DFT-PBEsol gives HfO2 (P21/c) (baddeleyite structure, axes a < b < c, β = 100°, in shear on (011) along [100], other stresses relaxed) (remark: the same calculation in r2SCAN missed its lab check; the functionals may not fail in the same way) an ideal shear strength (first peak of the true stress) of 12.8 GPa.

RPBE gives a periodically ordered alloy containing 1 Y_Al per 6 Al lattice sites in aluminium nitride (P6_3mc, hexagonal) (B4 parent lattice, cell formula Al5YN6, cell symmetry P31m, total charge 0, shear plane (10-10), shear direction [-12-10], all other stresses zero) (remark: not checked against measurements; earlier instabilities weren't tested) an ideal shear strength (first peak of the true stress) of 14.1 GPa, an engineering shear strain at the peak stress of 28 % and a change in the ideal shear strength from the pure host's of -21.7 %.